{"compound": "Ti substituting for one Ta atom in the first layer of the Ta(110) surface", "method": "rev-vdW-DF2", "height h of Ti above the top atoms of the bare surface [Å]": -0.02, "off-site relaxation distance of titanium [Å]": 0.02, "closest titanium–tantalum contact distance [Å]": 2.77, "Bader charge of the titanium atom [e]": 0.71, "largest shift in a host atom's position [Å]": 0.04}
{"compound": "substitutional Ti on one Si site 4.1 Å below the Si-terminated NbSi2(10-12) surface", "method": "rev-vdW-DF2", "height h of Ti above the top atoms of the bare surface [Å]": -4.03, "off-site relaxation distance of titanium [Å]": 0.16, "closest titanium–silicon contact distance [Å]": 2.64, "closest titanium–niobium contact distance [Å]": 2.70, "Bader charge of the titanium atom [e]": 1.03, "largest shift in a host atom's position [Å]": 0.21}